First-principles data

LAK on r2SCAN geometries run on amorphous mixed oxide of indium, gallium and zinc in the atomic proportions 1:1:4, O atom (bonded to 1 In and 2 Zn; to 1 In and 3 Zn without the defect; 3.76 Å from the defect) at interstitial H (charge +1; as a hydroxyl; nearest metals Zn at 2.5 Å, In at 2.6 Å, Ga at 2.7 Å, In at 2.8 Å and Zn at 2.9 Å) (remark: such values missed their lab check; a learned potential made the glass) finished: ¹⁷O quadrupolar coupling constant C_Q = 5.11 MHz
transition-state theory on ωB97M-V//r2SCAN+rVV10 run on a-HfO₂ with a surface OH coverage of 6.7 per nm², reaction Ru(dmbd)(CO)3 → Ru(dmbd)(CO)2* + CO (Ru(dmbd)(CO)3 = tricarbonyl(2,3-dimethylbutadiene)ruthenium), 1.19 nm² cell, gas at 10 Pa (remark: r2SCAN+rVV10 missed its lab check on sticking probabilities; one patch of a glass that a learned potential made; other bonds change too; the saddle may be that of another motion) finished: Arrhenius activation energy at 250 °C, relative to the adsorbed state = 2.05 eV, log10 of the forward rate constant from the adsorbed state (s⁻¹) at 250 °C = -6.6, log10 of the backward rate constant (s⁻¹) at 250 °C = 3.1, base-10 logarithm of the reactive sticking coefficient, 250 °C = -14.6
r2SCAN+rVV10 run on HCl on Si-H- and NH-terminated β-Si₃N₄(0001) (6.0 and 6.0 per nm², respectively), coverage 0.67 per nm², intact finished: net charge of the adsorbed species by Bader partitioning = -0.09 e, ΔE_vac on adsorption = 0.52 eV
one-shot HSE06 on r2SCAN+rVV10 orbitals and geometries run on isolated TiO₂(101) slab of 4 cation layers cleaved from bulk anatase (I41/amd), 2×1 cell, with 1 H2O taken up on each face per 39 Å² cell (remark: not checked against measurements; sensitive to the arrangement of H; one-shot gaps come out too wide in this compound; the k-mesh can miss a band edge) finished: χ (mean of both faces) = 3.62 eV, computed band gap Eg (counting any surface states) = 4.21 eV
DFT-r2SCAN run on SiGe (F-43m) with B on 1.56% of the Si sites (3.7×10²⁰ cm⁻³), ordered alloy, periodic array of neutral dopants, at the undoped r2SCAN lattice (remark: not checked against measurements) finished: SOC correction to EV − EF in a rigid-band model of the pristine host at equal hole density = 0.053 eV
ωB97M-V//ωB97X-D3(BJ) run on gaseous LuH2⁻, anion of: lutetium dihydride finished: ground-state 2S + 1 value = 1
r2SCAN+rVV10 run on amorphous SiO₂ after drying, with 1.4 free OH/nm² and exposed, strained Si centers, Si atom (in Cl5Si2; bonded to 2 Cl and Si, and to O of the surface) of reacted Si2Cl6 (split into Cl5Si2 (on O) and Cl (on Si)), coverage 0.69 per nm² (remark: one small patch, and a learned potential made the glass; the surface is metastable, as it has a lower form; other products may be lower) finished: d_min(Si–Cl) = 2.04 angstrom, distance from Si to its farthest bonded Cl neighbor = 2.05 angstrom, d(Si–Si) = 2.36 angstrom, d(Si–O_surf) = 1.61 angstrom, Δz above the uppermost heavy atom of the adsorbate-free surface = 0.5 angstrom
transition-state theory on r2SCAN+rVV10 run on ZrO₂ (amorphous), one N2 molecule, at one cell's bottleneck, in a ring of 5 Zr and 5 O atoms, centred 1.2 Å from the nearest atom of the undisturbed glass, closest contact N to O 2.25 Å (remark: not checked against measurements; a learned potential made the glass; bonds of the glass change; for the intact gas, which may also react with the glass; a lower path may be missing; uncertain by an order of magnitude or more; a real film may be far more permeable) finished: log10 of that cell's dilute-gas permeability in mol/(m s Pa) at 25 °C = -95.6, log10 of that cell's dilute-gas permeability in mol/(m s Pa) at 200 °C = -66.0, log10 of that cell's dilute-gas permeability in mol/(m s Pa) at 400 °C = -51.0